First-principles data

## Ba2AlSbO6 (Fm-3m)
PBE results
magnetic moment: 0.00 μB/atom

## rhombohedral TlFeS2O8 (R-3)
r²SCAN results
magnetic moment: 0.00 μB/atom

## triclinic CrCsF4 (P-1)
r2SCAN+U results
magnetic moment: 0.50 μB/atom

## rhombohedral MnO2 (R-3m)
r2SCAN+U results
remark: the magnetic order is undecided
magnetic moment: 1.00 μB/atom

## K4Li2Y3H10 (I4/mmm)
PBE results
magnetic moment: 0.00 μB/atom

## rhombohedral IrAlS3 (R3c)
r²SCAN results
magnetic moment: 0.00 μB/atom

## Cr3Si-type AlMo3
r²SCAN results
magnetic moment: 0.00 μB/atom

## U4BN3 (Pm-3m)
r²SCAN results
remark: the magnetic order is undecided
magnetic moment: 0.00 μB/atom